Calculated properties

When the recoil ejection of W from the surface of pristine W(110) after an uptake of 3.5 O atoms nm⁻² (W kicked along the outward surface normal, bonded to the surface by 10 W-W and 1 W-O bonds, 1.15 Å beneath the topmost atom, 0.85 nm² supercell, T = 0 K) is calculated with r2SCAN, the mean length of its W-W bonds to the surface (before the kick) is 2.91 Å, the length of its W-O bond to the surface (before the kick) is 2.06 Å, the Bader charge of the kicked W (before the kick) is 0.29 e, the mean Bader charge of the O bonded to it (before the kick) is -1.08 e and the mean Bader charge of the W bonded to it (before the kick) is 0.13 e.